Calculated properties

Task: estimate the RPBE result for a neutral Bi vacancy in rhombohedral BiFeO3 (R3c) (30-atom cell, from the pure elements) (remark: doubtful: it includes the strain energy of another functional's geometry).
Answer: defect formation enthalpy ΔHf 3.6 eV

Task: estimate the GGA-PBEsol result for a neutral O vacancy defect (site 3 of 7) in orthorhombic lanthanum dititanate (La2Ti2O7) (No. 36) (44-atom supercell).
Answer: greatest distance moved by any host atom 0.395 Å

Q: What does PBE+D3(BJ) give for a 2D form of orthorhombic NbWS4 (No. 51) (layer count 1)?
A: The nearest-neighbor distance averaged over all atoms is 2.422 Å, the height difference Δz between the highest and lowest atoms is 3.149 Å, the unit cell dimension a is 3.243 Å and the b-axis lattice constant is 5.629 Å.

Q: What does GGA-PBE give for a (100)-oriented surface of tetragonal KLaHf2O6 (No. 121) (8.5-Å-thick slab)?
A: The electron affinity χ is 2.0 eV.

Q: What does MACE-MPA-0 (machine-learned potential) give for orthorhombic Ti2TaNbO8 (No. 71)?
A: The volume is 11 Å3/atom.

Task: estimate the GGA-PBE result for a (100)-oriented surface of orthorhombic PtNiGe (No. 59) (7.0-Å-thick slab) (remark: doubtful: it includes the strain energy of another functional's geometry).
Answer: surface energy 1.1 J m-2

Task: estimate the PET-MAD-S 1.6+D3(BJ) (machine-learned potential) result for a (100)-oriented surface of monoclinic Sc5AlN6 (No. 12) (20.1-Å-thick slab).
Answer: surface energy 1.7 J m-2

Experimentally, PbTe (Fm-3m) has an ionisation energy of 5 eV (sum of gap and electron affinity).
Q: What does GGA-PBEsol give for a (001)-oriented surface of rocksalt lead telluride (No. 225) (13.1-Å-thick slab)?
A: The E_vac − E_VBM is 4.3 eV.

Q: What does DFT-LDA give for a (100)-oriented surface of rutile-type iridium oxide (11.4-Å-thick slab)?
A: The electron work function is 6.3 eV.

Q: What does DFT-LDA give for hexagonal W3Ti2SiC6 (No. 189) (remark: doubtful: it includes the strain energy of another functional's geometry)?
A: The E_form is -0.1 eV per atom.

Q: What does MACE-MPA-0+D3(BJ) (machine-learned potential) give for a neutral Cu vacancy defect in trigonal Cu2InAlO4 (No. 164) (32 atoms per supercell, pure elements as reference)?
A: The defect formation enthalpy ΔHf is 1.0 eV.

Task: estimate the PET-OMAD-S (machine-learned potential) result for rhombohedral Ga2CS (No. 160).
Answer: isotropic shear modulus μ (Hill approximation) 57.14 GPa, polycrystalline Young's modulus (Hill) 141.8 GPa, elastic tensor component C11 211.9 GPa, elastic tensor component C12 58.36 GPa, elastic tensor component C13 35.12 GPa and elastic tensor component C33 154.6 GPa

Task: estimate the DFT-LDA result for a (100)-oriented surface of orthorhombic PtPdGeSi (No. 31) (3.6-Å-thick slab).
Answer: electron work function 5.0 eV

Q: What does DFT-LDA give for a neutral Ga antisite on the Co site in L21 Co2MnGa (32 atoms per supercell, pure elements as reference) (remark: doubtful: it includes the strain energy of another functional's geometry)?
A: The defect formation enthalpy ΔHf is 0.7 eV.

Task: estimate the GGA-PBEsol result for orthorhombic Hf2ZrVTiN5 (No. 44).
Answer: E_form -1.7 eV per atom

Task: estimate the HSE result for a (11-20)-oriented surface of trigonal Cu2InScO4 (No. 164) (6.5-Å-thick slab).
Answer: calculated minimum direct energy gap 1.828 eV

Task: estimate the GGA-PBEsol result for tetragonal ZrCuSiAs (No. 129).
Answer: electronic DOS in a window of about ±0.4 eV centered on the Fermi energy 0.216 states/eV per atom

Task: estimate the HSE06@PBE result for a 2D form of skippenite (Bi2Se2Te) (3 ML).
Answer: electron affinity χ 4.6 eV

Q: What does DFT-LDA give for a (11-20)-oriented surface of trigonal Ga3P2Sb (No. 156) (4.0-Å-thick slab)?
A: The electron affinity χ is 3.9 eV.

Q: What does GGA-PBEsol give for trigonal PtSeTe (No. 156)?
A: The electronic DOS in a window of about ±0.2 eV centered on the Fermi energy is 0.331 states/eV per atom and the avg. Fermi velocity vF is 5.393 10⁵ m/s.

Q: What does GGA-PBEsol give for SrCaGaTaO6 (I-4)?
A: The volume is 12 Å3/atom.

Q: What does PET-OMAD-S (machine-learned potential) give for NbMo2 (Fmmm)?
A: The isotropic shear modulus μ (Hill approximation) is 75.46 GPa, the polycrystalline Young's modulus (Hill) is 203.3 GPa, the VRH Poisson's ratio is 0.347, the isotropic aggregate VP is 5.718 km/s, the polycrystalline shear wave velocity is 2.766 km/s and the Debye temperature ΘD from the average sound velocity is 367.4 K.

Q: What does r²SCAN give for a (001)-oriented surface of rocksalt scandium nitride (No. 225) (8.9-Å-thick slab)?
A: The E_vac − E_VBM is 3.6 eV.

Q: What does GGA-PBEsol give for a (100)-oriented surface of tetragonal ZrOSe (No. 129) (7.3-Å-thick slab)?
A: The surface energy is 1.1 J m-2.

Q: What does SevenNet-l3i5 (machine-learned potential) give for a (11-20)-oriented surface of rhombohedral AlBAs2 (No. 160) (7.4-Å-thick slab)?
A: The surface energy is 0.4 J m-2.

Q: What does GGA-PBE give for a (001)-oriented surface of zabuyelite (lithium carbonate) (No. 15) (5.6-Å-thick slab)?
A: The E_vac − E_VBM is 6.0 eV.

Q: What does GGA-PBEsol give for a neutral P vacancy defect in rocksalt scandium phosphide (phosphorus-rich, 32 atoms/cell)?
A: The defect formation enthalpy ΔHf is 2.9 eV.

Q: What does GGA-PBEsol give for orthorhombic ordered Zr0.25Hf0.75O2 (No. 47)?
A: The unit cell dimension a is 3.209 Å, the b-axis lattice constant is 6.815 Å and the length of lattice vector c is 6.822 Å.

Q: What does DFT-LDA give for a S-for-N substitution (site 4 of 6) in monoclinic Al3B5N8 (No. 8) (1/16 substitution) (remark: doubtful: it includes the strain energy of another functional's geometry)?
A: The ΔE_sub is 6.1 eV.

Task: estimate the GGA-PBEsol result for a (110)-oriented surface of L10 CoPt (No. 123) (3.8-Å-thick slab).
Answer: surface energy 2.5 J m-2

When Ga0.2Al0.8Sb (alloy, F-43m) is measured, the band gap is 1.49 eV (300 K, cast ingot, p-type 8.6e17 to 2.8e18 cm-3, optical).
Q: What does SCAN give for a (100)-oriented surface of orthorhombic ordered Ga0.2Al0.8Sb (No. 44) (4.4-Å-thick slab)?
A: The calculated electronic band gap is 1.6 eV.

Q: What does DFT-LDA give for trigonal Ag3In (No. 164)?
A: The calculated electronic band gap is 0.0 eV.